Simulation summary

r2SCAN+U+rVV10 run on Co2CuNaCl6 [C2/c] finished: ΔE_f = -1.10 eV atom⁻¹
r²SCAN run on Mg3In3Sn2 [Pmmm] finished: spectral width of the hyperbolic regime = 0.00 eV, average interband contribution to Im(ε) in the 800–2500 nm range = 57